Computed values

1. MgZrSb [P4/nmm]: PBEsol V/N 22.7 Å³/atom
2. orthorhombic Cu2TlKCl4 [I222, no. 23]: HSE06 (remark: doubtful) V/N 28.5 Å³/atom
3. Al2Te3 [P3m1]: vdW-DF V/N 33.0 Å³/atom
4. HfTiVN3 [P3m1], +0.8% biaxial strain in the (0001) plane: PBEsol V/N 9.8 Å³/atom